| formula | symmetry | system | method | result |
|---|---|---|---|---|
| Ca2 Pd3 | - | (110) slab, about 9 Å thick, with Ba for the outermost Ca | PBEsol | work function 2.77 eV |
| Ca1 N6 Zr5(010) slab | C2/m | 14.6 Å film | LDA | work function 2.77 eV |
| O2 Si1 | P6322 | substitutional Cr impurity at the Si site (CrSi), 1 in 12 | HSE06 | substitution energy 3.92 eV |
| Ag1 As4 Ca2 Pd3 | P-4m2 | neutral interstitial Ag (Ag_i), 40-atom cell, from the pure elements | PBEsol | formation energy 1.75 eV |